In the lab, Pd (fcc, Fm-3m) shows a mean surface energy of 2.1 J/m². With CHGNet 0.3.0 (machine-learned potential), we obtain for a (110)-oriented surface of fcc Pd (film thickness 9.8 Å) a surface energy of 1.21 J/m2.